Computed values

TiFePtAl in F-43m
functional: r2SCAN meta-GGA
interband part of Im ε(ω) at a photon energy of 3 eV: 19
interband part of Im ε(ω) at a photon energy of 5 eV: 8.3

RaSrCaSeO6 in F-43m
functional: r2SCAN meta-GGA
average net Bader charge per Ra atom: 1.61 e
average net Bader charge per Sr atom: 1.65 e
average net Bader charge per Ca atom: 1.57 e
average net Bader charge per Se atom: 2.89 e
average net Bader charge per O atom: -1.29 e